DFT results

ZrGeO4 [I41/a], +0.75% biaxial strain in the (001) plane
functional: DFT (r2SCAN)
softest optical mode frequency at q = 0 (negative if unstable): 169.9 cm-1

9R-RuBaO3, uniaxial strain ε = -1.2% along [11-20]
functional: DFT (r2SCAN)
strain-induced change in total energy: 0.953 meV atom⁻¹
uniaxial stress (tension positive): -1.844 GPa